First-principles data

HfZrO₄ (Pc), pair made of a gallium-for-hafnium substitution and a titanium-for-hafnium substitution (Ga_Hf–Ti_Hf), polar orthorhombic phase, Hf and Zr in alternate (001) planes, charge 0, spin 1/2, about C1 symmetry, nucleus: Zr with 7 O at 2.03 to 2.25 Å, 2.18 Å from the atom with the most spin by DD-PBE0 on HSE06 geometries (remark: a lower, rearranged state exists) -> net spin on the atom (in its Voronoi cell) -0.005 electrons
the reaction Si3H8* → SiH3SiHSiH3* + H* on Si-terminated HfSi(210) (axes b < c < a) by RPBE//rev-vdW-DF2 (remark: not checked against measurements; an adsorbate has partly split) -> reaction energy (each species adsorbed separately) -0.09 eV
dissociative electron attachment to gas-phase WF₅(NiPr₂) producing WF₅⁻ and NiPr₂ by B2GP-PLYP-D3(BJ)//ωB97X-D3(BJ) (remark: not checked against measurements) -> thermochemical threshold energy at 0 K 1.06 eV
diamond cubic Si (Fd-3m), Sn on Si's site next to interstitial Cl, net spin 0 μB at charge +1 and 1 μB at charge 0 by HISS (remark: the pair isn't bound at some charges; one vibration describes it poorly; from an extrapolated curve; such barriers missed their lab check, and real ones can be far lower) -> classical capture barrier from the configuration-coordinate curves (electron capture at charge +1) 0.02 eV, Marcus capture barrier (electron capture at charge +1) 0.03 eV, Marcus capture barrier (hole capture at charge 0) 1.78 eV
slab of Ge(110) whose top-layer atoms are each capped with one H, etch step (*Ge)(*GeH)2GeCl + HF(g) → (*Ge)(*GeH)GeClF + *GeH2 (HF breaking the Ge-Ge chain bond), 1.36 nm² cell by r2SCAN+rVV10 (remark: this method missed its lab check on barriers) -> activation barrier (from the adsorbed state) 2.37 eV, transition-state energy (relative to the separated reactants) 2.05 eV, reverse barrier 1.15 eV
BAs (F-43m), Ge on B's site at the B core of the 90° Shockley partial, Burgers vector 1/6⟨112⟩, line along ⟨110⟩, glide plane (111), core structure: glide set, with the double-period reconstruction, one defect per 13.5 Å of line by DFT-r2SCAN -> distance from Ge to its nearest atom (at the core, charge +1) 2.06 Å, Löwdin charge of Ge (at the core, charge +1) 0.24 e, distance of its best site from the core's centre (charge +1) 0.7 Å, excess Voronoi volume of its best site in the clean core (charge +1) -6.4 %
Si-H oxidation of SiH(OH)₂-H by CH3COOOH(aq), 3 further explicit waters, etchant at 1 mol/L, an alternative to the lowest path found, multistep oxidation by PBE0-D3(BJ)/SMD//B3LYP-D4 (remark: this method missed its lab check) -> Gibbs energy barrier at 25 °C (largest rise from the reactants or any minimum reached first) 82.0 kJ/mol
amorphous indium-zinc oxide (1:1 In:Zn), O atom (bonded to 2 In and 1 Zn; 3.23 Å from the defect) at interstitial H (charge +1; as a hydroxyl; nearest metals Zn at 2.5 Å, In at 2.6 Å, In at 2.6 Å, In at 2.7 Å and In at 3.1 Å) by DFT-r2SCAN (remark: such values missed their lab check; a learned potential made the glass; includes a lasting rearrangement of the glass) -> quadrupole coupling C_Q of ¹⁷O 5.13 MHz, field-gradient asymmetry η 0.37